Simulation summary

When an In atom (bonded to 5 O; to 6 O without the defect; 2.64 Å from the defect) at interstitial H (charge -1; as H on metal; nearest metals Ga at 1.5 Å, Zn at 2.5 Å, In at 2.6 Å, Zn at 2.9 Å and In at 3.3 Å) in amorphous InGaZnO4 (cooled at 270 K/ps) is calculated with HSE06 on r2SCAN geometries (remark: such values missed their lab check, which had only other elements; a learned potential made the glass; usually not the lowest form at this charge), the quadrupole coupling C_Q of ¹¹⁵In is 285 MHz. We ran HISS on a vacancy of O in HfSiO4 (I41/amd) (net spin 0 μB at charge -2 and 1 μB at charge -3) (remark: the spin is unsure; a lower electronic state was found; such values missed their lab check) and found that its vertical photoionization energy (electron release from charge -3) is 1.65 eV and its vertical emission energy if radiative (hole capture at charge -3) is 6.56 eV. We ran r2SCAN+rVV10 on a freestanding (111)-oriented HfO2 thin film 5 cation layers thick, cut from the ferroelectric orthorhombic Pca2_1 phase (polar axis c, with 2 H2O taken up on each face and 1 × (H⁺ taken off on the positive face and H⁺ added on the negative face) per 45 Å² cell) (remark: not checked against measurements) and found that its surface energy (mean of both faces, relative to the crystal and free H2O at 0 K) is 0.48 J/m2, its energy relative to the bulk monoclinic (P21/c) phase and free H2O at 0 K is 180.7 meV per cation, its energy of the crystal that it was cut from relative to the bulk monoclinic (P21/c) phase is 44.8 meV per cation and its energy change from the bare film (per cell, taking up H2O, negative if favorable) is -7.167 eV. We ran HSE06 hybrid DFT on the H interstitial in 2H-aluminium nitride (charge 0, spin 1/2, about C3v symmetry, nucleus: Al with 4 N at 1.88 to 1.90 Å, 3.96 Å from the atom with the most spin, mean of 3 alike) (remark: this charge is never the stable one; the isotropic part lacks core polarization) and found that its principal ²⁷Al hyperfine value (smallest in size) is 24.9 MHz, its principal ²⁷Al hyperfine value (middle in size) is 25.0 MHz and its principal ²⁷Al hyperfine value (largest in size) is 33.1 MHz.